DFT results

When Cs2ZnBr4 (space group Pnma) is calculated with r2SCAN+rVV10 shifted to the HSE06 gap, the refractive index for 589 nm light polarised parallel to the a-axis is 1.78, the refractive index for 589 nm light polarised parallel to the b-axis is 1.77 and the refractive index at 589 nm for light polarized along c is 1.76.
We ran r2SCAN+U shifted to the HSE06 gap on KCrW2O8 (space group P-3m1) and found that its ordinary refractive index at 589 nm is 1.87 and its refractive index at 589 nm for light polarized along c is 1.88.
When KH7C3O3 (space group C2/m) is calculated with r2SCAN+rVV10 shifted to the HSE06 gap, the refractive index at 589 nm for light polarized almost perpendicular to the bc plane is 1.59, the refractive index for 589 nm light polarised parallel to the b-axis is 1.59 and the index of refraction at 589 nm for light polarized 9° from the c-axis is 1.62.
We ran r2SCAN+rVV10 shifted to the HSE06 gap on Cs3Ca2CuCl9 (space group C2/m) and found that its refractive index for 589 nm light polarised at an angle of 3° to the b-axis is 1.71, its index of refraction at 589 nm for light polarized 32° from the c-axis is 1.72 and its index of refraction at 589 nm along a principal axis tilted 33° from a is 1.75.
We ran r2SCAN shifted to the HSE06 gap on AgAuO2 (space group Pmna) and found that its refractive index for 589 nm light polarised parallel to the a-axis is 3.34, its refractive index for 589 nm light polarised parallel to the b-axis is 3.23 and its refractive index at 589 nm for light polarized along c is 3.02.
When Ba3S4Br2 (space group C2/c, No. 15) is calculated with r2SCAN+rVV10 shifted to the HSE06 gap, the index of refraction at 589 nm for light polarized 36° from the c-axis is 2.03, the refractive index for 589 nm light polarised parallel to the b-axis is 2.14 and the index of refraction at 589 nm along a principal axis tilted 49° from a is 2.19.
When SnAg2CaS4 (space group I-42m, No. 121) is calculated with r2SCAN+rVV10 shifted to the HSE06 gap, the ordinary refractive index at 589 nm is 2.64 and the refractive index at 589 nm for light polarized along c is 2.70.
We ran r2SCAN+U+rVV10 shifted to the HSE06 gap on PbMnVCl6 (space group P-31c) and found that its ordinary refractive index at 589 nm is 1.99 and its refractive index at 589 nm for light polarized along c is 2.00.
When C5H4CdN2O5 (space group P2_1/c, No. 14) is calculated with r2SCAN+rVV10 shifted to the HSE06 gap, the index of refraction at 589 nm along a principal axis tilted 9° from a is 1.60, the refractive index for 589 nm light polarised parallel to the b-axis is 1.91 and the n (λ = 589 nm, E nearly ⊥ ab) is 2.03.
We ran r2SCAN+rVV10 shifted to the HSE06 gap on PdRbCsBr4 (space group Pmmm, No. 47) and found that its refractive index for 589 nm light polarised parallel to the a-axis is 1.65, its refractive index for 589 nm light polarised parallel to the b-axis is 1.94 and its refractive index at 589 nm for light polarized along c is 1.92.
We ran r2SCAN shifted to the HSE06 gap on ThFr2O3 (space group C2/m, No. 12) and found that its n (λ = 589 nm, E nearly ⊥ ab) is 1.96, its index of refraction at 589 nm along a principal axis tilted 5° from a is 2.00 and its refractive index for 589 nm light polarised parallel to the b-axis is 2.00.
When Cu2NiAsO6 (space group C2/c) is calculated with r2SCAN+U shifted to the HSE06 gap, the index of refraction at 589 nm for light polarized 26° from the c-axis is 2.66, the refractive index for 589 nm light polarised parallel to the b-axis is 2.93 and the index of refraction at 589 nm along a principal axis tilted 32° from a is 3.12.
When Cr5CsSe8 (space group C2/m, No. 12) is calculated with r2SCAN shifted to the HSE06 gap, the index of refraction at 589 nm for light polarized 12° from the c-axis is 2.94, the refractive index for 589 nm light polarised parallel to the b-axis is 3.29 and the index of refraction at 589 nm along a principal axis tilted 26° from a is 3.53.
We ran r2SCAN+rVV10 shifted to the HSE06 gap on C5H4BrNO3 (space group Pna2_1, No. 33) and found that its refractive index for 589 nm light polarised parallel to the a-axis is 1.78, its refractive index for 589 nm light polarised parallel to the b-axis is 2.18 and its refractive index at 589 nm for light polarized along c is 1.99.
When La2MgMnSe5 (space group Cmc21) is calculated with r2SCAN shifted to the HSE06 gap, the refractive index for 589 nm light polarised parallel to the a-axis is 3.02, the refractive index for 589 nm light polarised parallel to the b-axis is 3.02 and the refractive index at 589 nm for light polarized along c is 3.00.
We ran r2SCAN shifted to the HSE06 gap on Hf3Ba2O8 (space group C2/m, No. 12) and found that its refractive index for 589 nm light polarised parallel to the a-axis is 1.88, its RI (λ = 589 nm, ⊥ ab plane) is 1.93 and its refractive index for 589 nm light polarised parallel to the b-axis is 1.94.
When C12H24MgO2 (space group P-1, No. 2) is calculated with r2SCAN+rVV10 shifted to the HSE06 gap, the refractive index for 589 nm light polarised at an angle of 34° to the b-axis is 1.63, the index of refraction at 589 nm along a principal axis tilted 53° from a is 1.63 and the n (λ = 589 nm, E nearly ⊥ ab) is 1.67.
We ran r2SCAN shifted to the HSE06 gap on WCsSbO6 (space group Ima2, No. 46) and found that its refractive index for 589 nm light polarised parallel to the a-axis is 2.03, its refractive index for 589 nm light polarised parallel to the b-axis is 2.07 and its refractive index at 589 nm for light polarized along c is 2.03.
We ran r2SCAN shifted to the HSE06 gap on FeThAsN (space group P4/nmm, No. 129) and found that its ordinary refractive index at 589 nm is 4.96 and its refractive index at 589 nm for light polarized along c is 3.77.
When ordered TlI0.5Br0.5 (space group P4/mmm, No. 123) is calculated with r2SCAN+rVV10 shifted to the HSE06 gap, the ordinary refractive index at 589 nm is 2.47 and the refractive index at 589 nm for light polarized along c is 2.46. Experiment gives TlI0.5Br0.5 (phase not stated) a refractive index of 2.567 (at 589 nm).
We ran r2SCAN+rVV10 shifted to the HSE06 gap on Pb4O2SCl2 (space group C2/m, No. 12) and found that its index of refraction at 589 nm along a principal axis tilted 44° from a is 2.51, its refractive index for 589 nm light polarised parallel to the b-axis is 2.70 and its index of refraction at 589 nm for light polarized 24° from the c-axis is 2.77.
When C10H16CuIN4S2 (space group C2/c, No. 15) is calculated with r2SCAN+rVV10 shifted to the HSE06 gap, the index of refraction at 589 nm for light polarized 59° from the c-axis is 1.69, the index of refraction at 589 nm along a principal axis tilted 29° from a is 1.85 and the refractive index for 589 nm light polarised parallel to the b-axis is 2.03.
We ran r2SCAN+rVV10 shifted to the HSE06 gap on O2SbCl2F6 (space group P-1, No. 2) and found that its index of refraction at 589 nm for light polarized 43° from the c-axis is 1.48, its index of refraction at 589 nm along a principal axis tilted 36° from a is 1.88 and its refractive index for 589 nm light polarised at an angle of 45° to the b-axis is 2.19.
We ran r2SCAN+U shifted to the HSE06 gap on MoZrCa2O6 (space group P2_1/c, No. 14) and found that its index of refraction at 589 nm for light polarized 43° from the c-axis is 1.93, its index of refraction at 589 nm for light polarized 55° from the c-axis is 2.11 and its refractive index for 589 nm light polarised at an angle of 43° to the b-axis is 2.28.